Cu2MgSnTe4 (I-4), (001) surface, ending in half a plane of CuSn over 2 Te, from the bulk band edges | r²SCAN+rVV10 | ionization potential 5.09 eV